Within PET-OMat-S (machine-learned potential), Hg substituting for Sc (site 1 of 4) in Sc4HfTiO10 (space group Cm) (1 in 12) is found to have a substitution energy E_sub of 9.42 eV.
Bi replacing Cu (BiCu) in cubic Pt₇Cu (space group Fm3̄m) (sublattice concentration 1/4) was studied in r²SCAN (remark: doubtful), where its substitution energy E_sub equals 0.50 eV.
Ag replacing Bi (AgBi) in anti-ThCr2Si2-type La₂BiO₂ (sublattice concentration 1/5) was studied in r²SCAN, where its substitution energy E_sub equals 1.42 eV.
Fe replacing Mo (FeMo) (next to 4 Mo, 1 Ta and 3 Ti) in orthorhombic Ti₃TaMo₈ (space group Immm) (sublattice concentration 1/24) was studied in r²SCAN, where its substitution energy E_sub equals 0.74 eV.